PBE0-D3(BJ)/SMD//B3LYP-D4 gives aqueous In-N scission with OH⁻ as the etching species (In(OH)2(H2O)-NH2 cluster for InN) (3 further explicit waters, etchant at 1 mol/L, hydrolysis) (remark: this method missed its lab check; includes the metal's uptake of water; the metal may hold too few waters) a G(product complex) − G(separated reactants) at 25 °C of 7.9 kJ/mol.

r2SCAN-D4/SMD//B3LYP-D4 predicts that HF attack on a Ge(SiH3)(OH)2-SiH3 cluster representing SiGe with Ge–Si bond rupture in aqueous medium (6 further explicit waters, etchant at 1 mol/L, associative path) (remark: this method missed its lab check) has a G(product complex) − G(separated reactants) at 25 °C of -10.9 kJ/mol.

ωB97M-V/SMD//B3LYP-D4 gives Si–Ge bond cleavage in SiH3-GeH3 (a cluster model of SiGe) by aqueous F⁻ in the presence of NH4⁺ (3 further explicit waters, etchant at 1 mol/L, its parts already together, associative path) (remark: this method missed its lab check) a G(product complex) − G(separated reactants) at 25 °C of -22.9 kJ/mol.

PBE0-D3(BJ)/SMD//B3LYP-D4 predicts that the aqueous cleavage of the Y-O bond of Y(OH)2(H2O)-OSi(OH)3 (a cluster model of a silicate of Y) by acid hydrolysis with H3O⁺ (3 further explicit waters, etchant at 1 mol/L, hydrolysis) (remark: this method missed its lab check; includes the metal's uptake of water; the metal may hold too few waters; forms with a further bridge, which can be much lower, were left out) has a G(product complex) − G(separated reactants) at 25 °C of -70.7 kJ/mol.